Crystal; Theory; Remark; Calculated Tauc gap energy ET [eV]; Index of refraction at 633 nm
a-Si30.6La6.3B2.4O34N26.7; r²SCAN+U with HSE06's shift; a learned potential made the glass; 4.773; 1.827